Calculated properties

Compound; Case; Theory; Remark; Result
reaction SiF3-OH + H2O (Si–O cleavage, aq); neat H₂O, associative path, 3 added explicit H₂O; ωB97M-V/C-PCM//B3LYP-D4; this method missed its lab check; "maximum Gibbs energy rise from the reactants or any minimum to a later transition state at 25 °C 22.0 kJ/mol; log10 of the pseudo-first-order Eyring rate constant per bond in s⁻¹ at 25 °C in pure water 8.9"
CH2CHCHCH2O* + O* → CH2CHCCH2O* + OH* on Ru(10-11); -; optB88-vdW//rev-vdW-DF2; the same calculation in rev-vdW-DF2 missed its lab check; activation energy E_a (reference: reactants adsorbed separately) 1.20 eV
non-crystalline In–Ga–Zn oxide with [In]:[Ga]:[Zn] = 3:1:2; "Zn atom (bonded to 4 O; 2.58 Å from the defect) at interstitial H (charge -1; as a hydroxyl; nearest metals Zn at 2.4 Å, Zn at 2.4 Å, Zn at 2.6 Å, In at 2.6 Å and In at 2.7 Å)"; DFT (r2SCAN); "not checked against measurements; a learned potential made the glass; it may ionize in a larger cell; metals trap two of the electrons, and in HSE06 such forms are almost never as stable as charge +1; without the cell's charged background, about 0.2 eV higher per unit of positive charge; with the core hole its sign may differ"; "Zn 1s binding energy shift in the initial-state approximation, relative to the Zn mean in the pristine film 0.37 eV; initial-state Zn 1s core-level binding energy shift relative to the same atom in the defect-free structure 0.22 eV"
Mo(C2H4)F5(ads) on Mo(110); -; r2SCAN+rVV10//rev-vdW-DF2; "the same calculation in rev-vdW-DF2 missed its lab check; some starts fell apart, so it may be short-lived"; reaction energy to form it from solid molybdenum and gaseous CH4, HF and H2 -3.31 eV
SiH2F adsorbed on Si-terminated TaSi2(10-12); -; rev-vdW-DF2; -; "shortest bond from adsorbate Si to surface Si 2.32 angstrom; shortest Si-Ta distance (adsorbate Si, surface Ta) 2.81 angstrom; shortest H-Ta distance (adsorbate H, surface Ta) 1.97 angstrom; fluorine–silicon bond length in the adsorbate 1.62 angstrom; longest Si–H bond in the adsorbed species 1.61 angstrom"
tetragonal (P42/nmc) HfO2 with Si on 6.25% of the cation sites; clamped to the polar phase's (001) plane at -3% biaxial strain, in its own lowest orientation, one quasi-random Hf30Si2O64 cell; DFT-PBEsol; "not checked against measurements; the tetragonal cell is distorted, and is tetragonal only on average"; "shortest edge length of the pseudo-cubic unit cell 4.838 angstrom; intermediate pseudocubic lattice parameter 5.107 angstrom; longest pseudocubic lattice constant 5.264 angstrom"
polar o-phase (Pca21) HfO2 (101) film with 8 layers of metal ions and vacuum on both sides; c as the polar axis, 1 surface oxygen exchanged one-for-one for NH on each side per 36 Å² cell; LDA on r2SCAN+rVV10 geometries; "not checked against measurements; includes the effect of the field from its faces' net charge; it may have no barrier to the lower form; only metastable"; "surface excess energy per unit area, averaged over the top and bottom surfaces and referenced to the crystal and free NH3 and H2O at 0 K 2.555 J m⁻²; E_form referenced to monoclinic P21/c bulk and free molecular NH3 and H2O at 0 K 774.0 meV per cation; reaction energy relative to the bare film per O replaced by NH, with NH3 consumed and H2O released (negative if favorable) 0.792 eV"
In interstitial in amorphous SiBCN with an H content of 8%; averaged over the lowest-energy site in each cell; DD-PBE0 on r2SCAN geometries; "not checked against measurements; the glass is a bond-switching model; the guest binds to a flaw of the glass in some cells; a charge between them is left out, as it didn't stay on the guest"; trap level E_t − E_v (3+/1+) 1.25 eV
HCl* → Cl* + H* on W(110); -; harmonic transition-state theory on rev-vdW-DF2; "this method missed its lab check on barriers; the saddle is mainly another motion than the bond's breaking"; "lg(k_rev/s⁻¹) at 300 °C, site-normalised, unit coverages -6.2; log10 of the reactive sticking probability at 300 °C 0.0"
amorphous Al2O3 bearing 7.2 OH groups per square nanometer; "surface O atom (bonded to 2 H; accepting 2 H bonds from O, donating an H bond to O; 0.5 Å above the adsorbate-free surface's top heavy atom) beside reacted MeCHO (bonded to the surface, from which H2O came loose), θ = 0.90 nm⁻²"; HSE06 ΔSCF on r2SCAN+rVV10 geometries; "one small patch, and a learned potential made the glass; the surface is metastable, as it has a lower form; other products may be lower"; "O 1s core-level binding energy (CLBE, from the surface's pre-adsorption vacuum level, aligned to one measured peak) 538.28 eV; O 1s relative binding energy (substrate line set to zero) 2.29 eV"
gaseous AlH(OSiMe3); name: hydrido(trimethylsiloxo)aluminium; CCSD(T)//ωB97X-D3(BJ); not checked against measurements; "vertical ionisation energy (VIE) 7.57 eV; AIE (cation rearranges) 6.52 eV; vertical EA 0.86 eV; electron affinity E(optimized neutral) − E(optimized anion) 1.29 eV; anion VDE 1.72 eV"
N on O's site in amorphous In-Ga-Zn oxide (In:Ga:Zn = 1:2:1); at an O site originally bonded to Zn at 1.87 Å, Zn at 1.91 Å, In at 1.99 Å, Fermi level at the conduction band minimum, against ½N2 and ½O2; DFT (r2SCAN); "a learned potential made the glass; not checked against measurements, and a related check on crystals missed; one site in one model; includes a lasting rearrangement of the glass"; E_form, charge state +1 5.10 eV